a (110)-oriented Al2SiS surface in I-42d (slab thickness = 3.9 Å) was studied in r2SCAN+D4, where its γ_surf equals 0.72 J/m2.
a (11-20)-oriented SrPdNiZn surface in R3m (slab thickness = 6.4 Å) was studied in DFT-PBEsol, where its γ_surf equals 1.17 J/m2.
The (110) surface of Pt3Ni7 in Pmm2 (4.2 Å film) was studied in DFT-PBEsol, where its γ_surf equals 2.08 J/m2.
Within DFT-PBEsol, a (100)-oriented YGe surface in Pnma (slab thickness = 7.9 Å) is found to have a γ_surf of 1.69 J/m2.
The (100) surface of In5N2P2Sb in I-4m2 (3.9 Å film) was studied in PET-OMAD-S (machine-learned potential), where its γ_surf equals 0.48 J/m2.
a (110)-oriented AgInBi surface in F-43m (slab thickness = 12.0 Å) was studied in DFT-HSE06 (remark: doubtful: it includes the strain energy of another functional's geometry), where its γ_surf equals 0.40 J/m2.
Within WC, the (100) surface of Cs4TeHI in I4mm (14.1 Å film) (remark: doubtful: it includes the strain energy of another functional's geometry) is found to have a γ_surf of 0.21 J/m2.
The (010) surface of Cd2Hg2STe3 in Cm (11.2 Å film) was studied in r2SCAN+D3(BJ) (remark: doubtful: it includes the strain energy of another functional's geometry), where its γ_surf equals 0.31 J/m2.
a (110)-oriented Zr2NbAu surface in P4/mmm (slab thickness = 9.7 Å) was studied in DFT-HSE06 (remark: doubtful: it includes the strain energy of another functional's geometry), where its γ_surf equals 1.78 J/m2.
Within BEEF-vdW, a (110)-oriented Ba2CaFeO6 surface in Fm-3m (slab thickness = 11.5 Å) (remark: doubtful: it includes the strain energy of another functional's geometry) is found to have a γ_surf of 1.10 J/m2.
a (11-20)-oriented Ir3Co surface in R-3m (slab thickness = 4.0 Å) was studied in DFT-r2SCAN (remark: doubtful), where its γ_surf equals 2.89 J/m2.
Within optB88-vdW, a (110)-oriented BaScZn2 surface in P4/mmm (slab thickness = 5.0 Å) (remark: doubtful: it includes the strain energy of another functional's geometry) is found to have a γ_surf of 0.97 J/m2.